{"formula": "ZnCs2Si", "sg": "Cmcm", "xc": "PET-MAD-S 1.6 (machine-learned potential)", "E_form [eV atom⁻¹]": -0.08}
{"formula": "Cr", "sg": "Pm-3n", "case": "Ta substituting for Cr (14-fold site), 1 in 32", "xc": "DFT (PBEsol)", "density of electronic states g(E) within roughly 0.4 eV on either side of the Fermi level [states/eV per atom]": 0.811}